G0W0 from r2SCAN run on InTe₃ [Im3̄m] finished: hot-electron lifetime at 2 eV (G0W0) = 6.2 fs, mean free path for inelastic scattering of 2 eV electrons at the G0W0 level = 6.9 nm, mean free path for inelastic scattering of 5 eV electrons at the G0W0 level = 2.3 nm, G0W0 quasiparticle lifetime of holes 2 eV below the Fermi level = 7.7 fs, G0W0 hole inelastic mean free path at 2 eV = 6.1 nm
r²SCAN run on barium metasilicate [P6₃/mmc], temperature: 300 finished: c-axis lattice thermal conductivity at 300 K from the Boltzmann transport equation with r2SCAN = 45.67 W m⁻¹ K⁻¹
r2SCAN+rVV10 run on Lu₂PoS₂ [Immm] finished: net magnetic moment μ = 0.0 Bohr magnetons per atom
r2SCAN+rVV10 run on TmAgTe2 [P-3m1] (remark: 4f moments left out) finished: net magnetic moment μ = 0.0 Bohr magnetons per atom
r²SCAN run on CrNdOSe₂ [C2/m] finished: volume per atom = 19 Å³ per atom
r2SCAN+rVV10 run on K₂NaS₃SbSe [Cm] finished: lowest optical phonon frequency at Γ = 72 cm⁻¹, wavenumber of the highest vibrational mode at the Brillouin zone center with TO–LO splitting = 388 cm⁻¹, mean polar phonon frequency = 108 cm⁻¹
r2SCAN+U run on Co₃Cu₁₃Mg₆O₂₆RhSb₃ [R3] finished: E_f = -1.5 eV/atom
r²SCAN run on La2NiTiO6 [P-1] finished: incompressibility = 164 GPa
r²SCAN run on Cu₃S₆Sc₂Y [P31m] finished: incompressibility = 86 GPa
r2SCAN+U run on Ba2CuMoO6 [I4/mmm] finished: mass per unit volume = 6.57 g/cm3, formation energy with respect to competing phases = 12 meV/atom
r2SCAN+rVV10, Reuss's bound at 300 K run on As₄Ga₂SnZn [I4̄] finished: r2SCAN Reuss-averaged bulk modulus at 300 K = 68.0 GPa
r²SCAN run on CrMnSi4 [C222] finished: mass per unit volume = 5.25 g/cm3, cohesive energy = 4.42 eV/atom, electronic DOS g(EF) = 0.144 per eV per atom
r²SCAN run on Li2CaH4 [Pnma] finished: calculated band gap Eg = 3.6 eV
HSE run on Co₂RhS₄ [Imma] finished: calculated band gap Eg = 1.5 eV
r2SCAN+rVV10 run on InTe₂Y₃ [Immm] finished: volume per atom = 29 Å³ per atom
r2SCAN+rVV10 run on Al₂Mn₃Si₄ [I4/mmm] finished: mass per unit volume = 5.21 g/cm3, formation energy with respect to competing phases = 16 meV/atom, cohesive energy = 4.43 eV/atom, electronic DOS g(EF) = 0.07 per eV per atom
Boltzmann equation in PET-MAD, on a structure that the potential relaxed and DFT didn't run on AgB₂CuSe₄ [I4̄], temperature: 300 finished: average phonon thermal conductivity at 300 K from Boltzmann transport with an ML potential = 1.95 W m⁻¹ K⁻¹, largest eigenvalue of the κl tensor at 300 K (MLIP + BTE) = 1.97 W m⁻¹ K⁻¹, phonon thermal conductivity κph in the direction where it is lowest, from the Boltzmann equation with an ML potential at 300 K = 1.93 W m⁻¹ K⁻¹, ratio of κL along the most conductive direction to that along the least conductive at 300 K (Boltzmann transport, ML interatomic potential) = 1.02, average isotopically pure lattice thermal conductivity at 300 K (BTE, machine-learning potential) = 2.04 W m⁻¹ K⁻¹, average fractional linewidth Γ/ω at T = 300 K from the phonon BTE with an ML potential = 2.62 %
r2SCAN+rVV10 run on Ba₃Hf₂KNb₂O₁₂(101) surface [P4/mmm] finished: surface energy γ = 1.5 J m⁻²
r2SCANh run on AgAlAs₄Si₂ [I4̄] finished: net magnetic moment μ = 0.0 Bohr magnetons per atom
r2SCAN+rVV10 run on CdO₃Pd [Cmcm] finished: volume per atom = 11 Å³ per atom
r2SCAN+rVV10 run on sodium tin tribromide [R3c] finished: incompressibility = 13 GPa
GGA-PBEsol run on CdNTi₃ [Pm3̄m] finished: incompressibility = 170 GPa
r²SCAN run on ZnAlAsTe [Pmn21] finished: modulus of rigidity = 34 GPa, tensile modulus = 86 GPa
r2SCAN+U, with HSE06's ε∞ run on CaFe₂Na₃O₁₂P₃ [C2/c] finished: wavenumber of the highest vibrational mode at the Brillouin zone center with TO–LO splitting = 1190 cm⁻¹, reciprocal effective permittivity for polarons (1/ε∞ − 1/ε0) = 0.277